formula, symmetry, theory, remark, formation enthalpy [eV/atom]
Ge5HfN8, "Pm, #6", PBE, -, -0.2
Ge2Sc2Se5, "P-3m1, #164", r²SCAN, doubtful: it includes the strain energy of another functional's geometry, -1.1
ZrNbS3Te, P3m1, PBE+D3(BJ), -, -1.1
Se3W, "P6/mmm, #191", PBE, doubtful: it includes the strain energy of another functional's geometry, 0.2
Pd2PtSi4Ti, "Pm, #6", PBE, doubtful: it includes the strain energy of another functional's geometry, -0.5
PTa, "I41md, #109", PBEsol, -, -1.0
CaMg4Yb, "P-6m2, #187", PET-OMat-S (machine-learned potential), -, -0.1
In3N4Y, "R-3m, #166", MACE-MPA-0 (machine-learned potential), -, -0.2
Ta4VCr2N7, C2/m, r²SCAN, doubtful: it includes the strain energy of another functional's geometry, -1.0
SbSe3, "P4/mmm, #123", PBEsol, -, 0.1
Al3As2Sb, "P3m1, #156", PBE+D2, -, -0.3
O13Pb4Sn2Ta2, "Imm2, #44", PBE, doubtful: it includes the strain energy of another functional's geometry, -1.9
AgAuGa4, "Pmn21, #31", PET-OMAD-S (machine-learned potential), doubtful: it relaxed to a cell whose proportions differ from the given one's by over 8%, -0.1
CaIn2Si2, "P4mm, #99", PBE+D3(BJ), -, 0.1
Be2Se2Te3Zn3, "R3m, #160", PBE, -, -0.5
AuLiSe, "P63/mmc, #194", PET-MAD-S 1.6 (machine-learned potential), -, -0.5
AsCdClHg, "P3m1, #156", LDA, -, -0.3
MnNbPb2Si2, "C2/m, #12", SCAN, doubtful: it includes the strain energy of another functional's geometry, 0.2
GeInO7ScSi, "P1, #1", LDA, doubtful: it includes the strain energy of another functional's geometry, -2.7
CoGePdSi, "Pm, #6", PBEsol, doubtful: it includes the strain energy of another functional's geometry, -0.4
Ca2CoO6Re, "I4/m, #87", PBE, -, -2.0
Hf3WO8, Amm2, LDA, doubtful: it includes the strain energy of another functional's geometry, -3.5
ZrSeTe, P63mc, rVV10, -, -1.0
AgAl4Ni3, "Cmmm, #65", PBEsol, -, -0.5